OFR2 run on Ti4NbCN4 in R-3m finished: electronic density of states near the Fermi level (within about 0.4 eV) = 0.396 states/eV per atom
PBEsol run on HfV2Ga4 in I4/mmm, neutral Hf vacancy defect (Va_Hf), 28 atoms/cell finished: electronic density of states near the Fermi level (within about 0.4 eV) = 0.518 states/eV per atom
HISS run on Cu2Sb-type manganese aluminum germanide finished: electronic density of states near the Fermi level (within about 0.4 eV) = 0.277 states/eV per atom, spin polarization P close to the Fermi level = -41.80 %, highest spin moment of any atom = 3.570 μ_B [experimental value: ordered moment = 1.7 μB (Cu2Sb type, for Mn, M(I) site)]
HSE06+D3(BJ) run on TaW3S3Se5 in P1, W-site vanadium (next to 1 S and 5 Se), sublattice concentration 1/6 finished: electronic density of states near the Fermi level (within about 0.4 eV) = 0.319 states/eV per atom
PBEsol run on Mg2Cu2HfSiO8 in C2/m finished: electronic density of states near the Fermi level (within about 0.4 eV) = 0.488 states/eV per atom, spin polarization P close to the Fermi level = -65.67 %, highest spin moment of any atom = 0.588 μ_B
LDA run on Mg3ZnAl3 in P63/m (remark: doubtful) finished: electronic density of states near the Fermi level (within about 0.4 eV) = 0.371 states/eV per atom
HISS run on Sc3FeSi3 in C2/m finished: electronic density of states near the Fermi level (within about 0.4 eV) = 0.380 states/eV per atom
PBEsol run on FrAgF5 in C2/m (remark: doubtful: the k-points may have missed a band edge, or a crossing of bands) finished: electronic density of states near the Fermi level (within about 0.4 eV) = 0.095 states/eV per atom
r2SCAN run on Ru3AuAl4 in Pmmm, Al-site Si (Si_Al) (next to 6 Al and 8 Ru), sublattice concentration 1/16 finished: electronic density of states near the Fermi level (within about 0.4 eV) = 0.189 states/eV per atom
PBEsol run on MoRu4Ni3 in Pmm2, Ru-site Fe (Fe_Ru) (next to 4 Mo, 4 Ni and 4 Ru), sublattice concentration 1/16 finished: electronic density of states near the Fermi level (within about 0.4 eV) = 1.183 states/eV per atom, spin polarization P close to the Fermi level = 0.38 %, net μ_spin per cell = 1.186 μ_B, highest spin moment of any atom = 1.511 μ_B
N12 run on IrRu3Pt2Ni2Si8 in Cm finished: electronic density of states near the Fermi level (within about 0.4 eV) = 0.414 states/eV per atom, ΔH_mix relative to Ir2PtNiSi4 (Amm2) and Ru2PtNiSi4 (Amm2) = -4.789 meV atom⁻¹
PBEsol run on MgLa3In12 in P4/mmm finished: electronic density of states near the Fermi level (within about 0.4 eV) = 0.460 states/eV per atom
HSE06 run on AuSbTe2 in Cmmm, I substituting for Te, 1 in 16 finished: electronic density of states near the Fermi level (within about 0.4 eV) = 0.374 states/eV per atom
HSE12s run on Hf2ZrAgN in P4/mmm, neutral antisite Hf on the Zr sublattice (Hf_Zr), 30 atoms/cell finished: electronic density of states near the Fermi level (within about 0.4 eV) = 0.384 states/eV per atom
HSE06 run on Co6Ni5 in P-1 finished: electronic density of states near the Fermi level (within about 0.4 eV) = 0.264 states/eV per atom, spin polarization P close to the Fermi level = -26.38 %, highest spin moment of any atom = 2.118 μ_B
PBEsol run on MgCu6O8 in Fm-3m, neutral O interstitial, 30-atom cell finished: electronic density of states near the Fermi level (within about 0.4 eV) = 0.513 states/eV per atom
r2SCAN run on TaNi5 in P2/m finished: electronic density of states near the Fermi level (within about 0.4 eV) = 0.875 states/eV per atom, Voigt–Reuss–Hill shear modulus = 98.77 GPa, isotropic Young's modulus in the Voigt–Reuss–Hill (VRH) scheme = 259.7 GPa, ν_VRH = 0.315, polycrystalline longitudinal elastic wave velocity v_l = 5.654 km/s, transverse elastic wave velocity in the polycrystal = 2.940 km/s
HSEsol run on Ba2In5Ga3 in C222, In-site Cd (Cd_In) (site 2 of 4), sublattice concentration 1/15 finished: electronic density of states near the Fermi level (within about 0.4 eV) = 0.233 states/eV per atom
r2SCAN run on WRuCu2Al6 in C2, Cu-site Ni (Ni_Cu) (14-fold site), sublattice concentration 1/6 finished: electronic density of states near the Fermi level (within about 0.4 eV) = 0.449 states/eV per atom
optPBE-vdW run on LaY2In9 in P4/mmm, In-site Sn (Sn_In) (site 3 of 4), sublattice concentration 1/18 finished: electronic density of states near the Fermi level (within about 0.4 eV) = 0.474 states/eV per atom
PBEsol run on Ba2Ir3AgSn4 in P-4m2, neutral Sn vacancy defect (v_Sn) (site 3 of 3), 30 atoms/cell finished: electronic density of states near the Fermi level (within about 0.4 eV) = 0.611 states/eV per atom
vdW-DF-C09 run on TaMo10 in C2/m finished: electronic density of states near the Fermi level (within about 0.4 eV) = 0.606 states/eV per atom
HSE06 run on Zr6N5 in C2/m, N-site F (F_N) (site 1 of 3), sublattice concentration 1/15 finished: electronic density of states near the Fermi level (within about 0.4 eV) = 0.299 states/eV per atom
PBEsol run on Pt4GaSi in P4/mmm finished: electronic density of states near the Fermi level (within about 0.4 eV) = 0.197 states/eV per atom
r2SCAN run on FePt4Ni3 in I4/mmm, neutral Fe vacancy, 32-atom cell finished: electronic density of states near the Fermi level (within about 0.4 eV) = 0.832 states/eV per atom, spin polarization P close to the Fermi level = -55.50 %, net μ_spin per cell = 27.2 μ_B, highest spin moment of any atom = 3.461 μ_B
PBEsol run on HfZrTi2Al3 in Amm2 finished: electronic density of states near the Fermi level (within about 0.4 eV) = 0.641 states/eV per atom, ΔH_mix relative to Hf2Ti2Al3 (P6/mmm) and Zr2Ti2Al3 (P6/mmm) = 0.452 meV atom⁻¹
r2SCAN-L run on NbRhCu4 in F-43m, Nb-site vanadium, sublattice concentration 1/4 finished: electronic density of states near the Fermi level (within about 0.4 eV) = 0.489 states/eV per atom
r2SCAN run on CaRhN in P42/mmc finished: electronic density of states near the Fermi level (within about 0.4 eV) = 0.387 states/eV per atom
AM05 run on HfOsAs in P31m finished: electronic density of states near the Fermi level (within about 0.4 eV) = 0.454 states/eV per atom
WC run on SrPt3P in C2/m finished: electronic density of states near the Fermi level (within about 0.4 eV) = 0.406 states/eV per atom
PBEsol run on L12 Ni3In, In-site As (As_In), sublattice concentration 1/8 finished: electronic density of states near the Fermi level (within about 0.4 eV) = 1.109 states/eV per atom, spin polarization P close to the Fermi level = -20.62 %, net μ_spin per cell = 4.269 μ_B, highest spin moment of any atom = 0.200 μ_B
optB86b-vdW run on Sc3Ru2Co in C2/m finished: electronic density of states near the Fermi level (within about 0.4 eV) = 0.864 states/eV per atom